MgF2(101)/CuGaTe2(110) stack
functional: r²SCAN+rVV10
work of separation: 0.22 J/m²
shortest distance across: 1.89 Å
interface dipole: -0.15 eV

Bi2SiO5(100)/WO3(001) stack
functional: r²SCAN+rVV10
work of separation: 1.04 J/m²
shortest distance across: 2.11 Å
interface dipole: -0.18 eV

Fd-3m Si(100) on Pnma BeAl2O4(101)
functional: r²SCAN+rVV10
work of separation: 1.52 J/m²
shortest distance across: 1.72 Å
interface dipole: 1.41 eV

Mg2SiO4(100)/Ca4As2O(001) stack
functional: r²SCAN+rVV10
work of separation: 1.47 J/m²
shortest distance across: 2.32 Å
interface dipole: -1.41 eV

Ti3Al(20-21)/hexagonal CdSe(10-10) stack
functional: r²SCAN+rVV10
remark: this method failed a lab check: work of separation
work of separation: 1.79 J/m²

P6322 Ni3N(10-11) on F-43m AlSb(110)
functional: r²SCAN+rVV10
remark: this method failed a lab check: work of separation
work of separation: 2.83 J/m²

Th(100)/cubic C(100) stack
functional: r²SCAN+rVV10
remark: this method failed a lab check: work of separation
work of separation: 4.66 J/m²

interface between Zr(0001) and B-terminated CuAl2-type Ta2B(001)
functional: r²SCAN+rVV10
work of separation: 4.55 J/m²
work of adhesion (at most twice the metal's surface energy): 3.90 J/m²
contact angle: 0 degrees
spacing: 1.51 Å

ScGe(001)/InSe(0001) [P-6m2] stack
functional: r²SCAN+rVV10
remark: this method failed a lab check: work of separation
work of separation: 0.48 J/m²

WSi2(001)/Cu2MgSiS4(110) stack
functional: r²SCAN+rVV10
remark: this method failed a lab check: work of separation
work of separation: 1.11 J/m²

Fm-3m Ca(100) on Pnma Ba3GeO(010)
functional: r²SCAN+rVV10
remark: this method failed a lab check: work of separation
work of separation: 0.86 J/m²

La2O2Te(101)/HgCdO2(100) stack
functional: r²SCAN+rVV10
work of separation: 0.75 J/m²
shortest distance across: 2.56 Å
interface dipole: -1.53 eV

cubic GeTe(110)/Ba3SiO5(112) stack
functional: r²SCAN+rVV10
work of separation: 0.55 J/m²
shortest distance across: 1.85 Å
interface dipole: 2.15 eV

Pm-3m ThRh3(100) on I4/mmm Ca4Sb2O(001)
functional: r²SCAN+rVV10
remark: this method failed a lab check: work of separation
work of separation: 2.21 J/m²

YScO3(110)/hexagonal GaN(10-10) stack
functional: r²SCAN+rVV10
work of separation: 2.00 J/m²
shortest distance across: 1.89 Å
interface dipole: -0.31 eV

Co2MnAl(111)/TaSi2(0001) stack
functional: r²SCAN+rVV10
work of separation: 4.73 J/m²
shortest distance across: 2.15 Å
contact potential: -0.03 eV

BaMg2As2(0001)/Sr2ZnN2(001) stack
functional: r²SCAN+rVV10
work of separation: 1.41 J/m²
shortest distance across: 2.04 Å
interface dipole: 2.47 eV

interface between K(110) and rock salt-type MgO(110)
functional: r²SCAN+rVV10
remark: this method failed a lab check: a work of adhesion's change between two substrates
work of separation: 0.80 J/m²
work of adhesion (at most twice the metal's surface energy): 0.26 J/m²
contact angle: 0 degrees

Fm-3m PbS(110) on Fd-3m Gd2Ti2O7(110)
functional: r²SCAN+rVV10
work of separation: 0.52 J/m²
shortest distance across: 2.39 Å
interface dipole: 0.49 eV

ZrN(100)/LaCuOS(001) stack
functional: r²SCAN+rVV10
remark: this method failed a lab check: work of separation
work of separation: 1.79 J/m²

Fdd2 Au2O3(010) on P21/m In6S7(101)
functional: r²SCAN+rVV10
work of separation: 1.96 J/m²
shortest distance across: 2.06 Å
interface dipole: 0.70 eV

I4/m Ti5Te4(100) on Pmc21 AlInN2(010) [wurtzite (10-10)]
functional: r²SCAN+rVV10
remark: this method failed a lab check: work of separation
work of separation: 0.88 J/m²

MgGeP2(110)/CuAlSe2(110) stack, coincidence cell 3
functional: r²SCAN+rVV10
work of separation: 0.77 J/m²
shortest distance across: 2.24 Å
interface dipole: -0.21 eV

P-4m2 AlInP2(112) [zincblende (110)] on I41/amd HfSiO4(101)
functional: r²SCAN+rVV10
work of separation: 0.83 J/m²
shortest distance across: 1.86 Å
interface dipole: 1.21 eV

Ru(0001)/InS(010) stack
functional: r²SCAN+rVV10
remark: this method failed a lab check: work of separation
work of separation: 2.71 J/m²

MgF2(110)/4H SiC(10-10) stack
functional: r²SCAN+rVV10
work of separation: 0.71 J/m²
shortest distance across: 1.72 Å
interface dipole: -0.76 eV

interface between Na(110) and anti-rutile-type Ti2N(101)
functional: r²SCAN+rVV10
work of separation: 1.11 J/m²
work of adhesion (at most twice the metal's surface energy): 0.53 J/m²
contact angle: 0 degrees
spacing: 2.26 Å

P6222 NbSi2(10-10) on P4/nmm NdSF(001)
functional: r²SCAN+rVV10
remark: this method failed a lab check: work of separation
work of separation: 1.25 J/m²

TiB(210)/NdTe(100) stack
functional: r²SCAN+rVV10
work of separation: 2.04 J/m²
shortest distance across: 2.69 Å
contact potential: 1.24 eV

HfRu(110)/FeCo(110) stack
functional: r²SCAN+rVV10
work of separation: 4.47 J/m²
shortest distance across: 2.55 Å
contact potential: -0.58 eV

NbAu2(10-10)/PtS(112) stack
functional: r²SCAN+rVV10
remark: this method failed a lab check: work of separation
work of separation: 3.39 J/m²

CoAl2O4(100)/Cu2ZnGeSe4(001) stack
functional: r²SCAN+rVV10
work of separation: 1.04 J/m²
shortest distance across: 1.89 Å
interface dipole: 1.20 eV